Simulation summary

C₆H₅AlO₆P₂ (#14) by r²SCAN+rVV10 → energy above the ground-state hull 106 meV atom⁻¹, E_coh 5.46 eV/atom, D_calc 2.13 g cm⁻³